Within DD-r²SCAN, Ir on In's site in bixbyite In2O3 (Ia-3) (on the In site with 6 O neighbours at a mean 2.18 Å, net spin 2 μB at charge +2 and 1 μB at charge +1) (remark: such barriers missed their lab check, and real ones can be far lower) is found to have a ΔE_b for e⁻ capture (Marcus), initial charge state +2 of 0.39 eV.
Within HISS, Sr_Hf in ordered Hf0.5Zr0.5O2 (#7) (total magnetization (μB): 0 for q = 0, 1 for q = -1) (remark: a lower electronic state was found; one charge is never the lowest (negative U); the host also self-traps holes; from an extrapolated curve; such barriers missed their lab check, and real ones can be far lower) is found to have a ΔE_b for h⁺ capture (Marcus), initial charge state -1 of 0.25 eV.